DFT results

crystal, case, method, remark, quadrupole coupling C_Q of ¹⁷O [MHz]
a-InGaZnO4 cooled at a rate of 270 × 10¹² K/s, "O atom (bonded to 3 In and 1 Ga; 2.68 Å from the defect) at interstitial H (charge -1; as H on metal; nearest metals Ga at 1.6 Å, Ga at 2.3 Å, In at 2.5 Å, Ga at 3.0 Å and Ga at 3.2 Å)", HSE06 on r2SCAN geometries, such values missed their lab check; a learned potential made the glass; usually not the lowest form at this charge, -3.11